Simulation summary

Calculations on defective SrHfO3 in the perovskite structure with 1 O vacancy and 2 Hf-site In per 8 f.u. (lowest arrangement found, stress-free, space group Pm, pseudocubic axes a ≤ b ≤ c) with PBEsol on r2SCAN+rVV10 geometries (remark: not checked against measurements) yield a mean Born effective charge Z*aa of In of 2.21 e, a mean Born effective charge Z*bb of In of 3.62 e, an average c-axis Born charge of indium of 3.66 e, a mean Born effective charge Z*aa of O of -2.55 e, a mean Born effective charge Z*bb of O of -2.64 e and an average c-axis Born charge of oxygen of -2.64 e.